DFT results

When the recoil ejection of OH from the surface of hydroxylated α-Al2O3(0001), with 15.3 bridging OH per nm² (T = 0 K, supercell area 1.37 nm², one trajectory following a 8.56 eV outward normal recoil of the whole OH species, with its O atom 0.86 Å deeper than the topmost atom and 2 O–Al bonds to the surface) is calculated with r²SCAN molecular dynamics (remark: the fragment may still share charge with the slab where its flight was stopped), the kinetic energy of the OH along the normal (at 49.03 fs) is 2.61 eV and the kinetic energy of the OH along the normal (at 57.86 fs) is 2.26 eV.